Simulation summary

[r2SCAN meta-GGA] Co2NiPd6 (Fmmm): EFG Vzz (Co) = -4.34 ×10²¹ V/m², asymmetry parameter η of the Co EFG tensor = 0.37, absolute value of the nuclear quadrupole coupling constant of cobalt = 44.0 MHz, highest ν_NQR(Co) = 9.31 MHz, EFG Vzz (Ni) = -1.82 ×10²¹ V/m², asymmetry parameter η of the Ni EFG tensor = 0.19
[r2SCAN meta-GGA] tetragonal Si2 Y2 Zr1 (#127): ρ × λ (worst axis) = 46.1 ×10⁻¹⁶ Ω m²